* A-type lanthanum oxide, point defect Co_La, charge 0, spin 2, about Cs symmetry: DD-PBE0 on HSE06 geometries integrated spin density summed over all Co sites 3.09 electrons, integrated spin density summed over all La sites 0.03 electrons, integrated spin density summed over all O sites 0.88 electrons
* anatase TiO2 (I41/amd), Co on Ti's site, charge +1, spin 1, about Cs symmetry: PBEsol on HSE06 geometries (remark: a lower, rearranged state exists; another electronic state than HSE06's) integrated spin density summed over all Co sites 1.05 electrons, integrated spin density summed over all O sites 0.95 electrons, integrated spin density summed over all Ti sites -0.01 electrons